Computed values

At the HSE06 on r2SCAN geometries level, an O atom (bonded to 3 Ga; 2.39 Å from the defect) at an O vacancy holding one H (charge -1; as H on metal; the missing O was bonded to 3 Ga; nearest metals Ga at 1.1 Å, Ga at 1.6 Å, Ga at 2.5 Å, Ga at 3.1 Å and Ga at 3.4 Å) in amorphous Ga2O3 (remark: such values missed their lab check; a learned potential made the glass; metals trap two of the electrons, and in HSE06 such forms are almost never as stable as charge +1) shows a ¹⁷O quadrupolar coupling constant C_Q of 6.80 MHz.
According to LAK on r2SCAN geometries, an O atom (bonded to 1 In, 1 Ga and 1 Zn; 3.90 Å from the defect) at interstitial H (charge +1; as a hydroxyl; nearest metals Zn at 2.5 Å, Ga at 2.6 Å, In at 2.6 Å, Zn at 2.9 Å and In at 3.1 Å) in InGaZnO4 (amorphous, quench rate = 270 K/ps) (remark: such values missed their lab check; a learned potential made the glass) has a ¹⁷O quadrupolar coupling constant C_Q of 4.47 MHz.
According to r2SCAN meta-GGA, an O atom (bonded to 2 In, 1 Ga and 1 Zn; 3.27 Å from the defect) at an O vacancy holding two H (charge +2; as one H on metal and a hydroxyl; the missing O was bonded to 1 In, 1 Ga and 1 Zn; nearest metals Ga at 1.8 Å, Zn at 2.1 Å, In at 2.1 Å, Ga at 3.0 Å and Zn at 3.6 Å) in amorphous InGaZnO_x (In/Ga/Zn molar ratio 2/1/1) (remark: such values missed their lab check; a learned potential made the glass; includes a lasting rearrangement of the glass) has a ¹⁷O quadrupolar coupling constant C_Q of 2.93 MHz and an electric field gradient asymmetry parameter of 0.73.
At the r2SCAN meta-GGA level, an O atom (bonded to 2 In and 2 Ga; 3.56 Å from the defect) at an O vacancy holding one H (charge -1; as H on metal; the missing O was bonded to 3 In; nearest metals In at 1.8 Å, In at 1.9 Å, In at 2.1 Å, Ga at 3.5 Å and In at 3.7 Å) in amorphous InGaZnO_x (In/Ga/Zn molar ratio 3/1/1) (remark: such values missed their lab check; a learned potential made the glass; it may ionize in a larger cell; metals trap two of the electrons, and in HSE06 such forms are almost never as stable as charge +1) shows a ¹⁷O quadrupolar coupling constant C_Q of 3.80 MHz and an electric field gradient asymmetry parameter of 0.64.